Calculated properties

[DFT (r2SCAN)] IrRh2 (P-3m1): lightness (L*) = 92, CIELAB a* = -1, b* (CIELAB color) = 3, colour coordinate C* (CIELAB) = 3
[DFT (r2SCAN)] rubidium aluminum sulfate (RbAl(SO4)2) (P-3m1): slope of Eg versus pressure = 143 meV/GPa, calculated band gap volume deformation potential = -4.30 eV, calculated hydrostatic deformation potential of the lowest direct gap (dE/d ln V) = -4.33 eV, bulk modulus = 29.9 GPa